Within optB86b-vdW on r2SCAN geometries, manganese diffusing by the vacancy mechanism in titanium monosilicide (Pnma) (on the Ti site, paired with a V_Ti, axes b < c < a) (remark: the same calculation in r2SCAN missed its lab check) is found to have an activation energy of diffusion at a fixed vacancy concentration of 2.84 eV.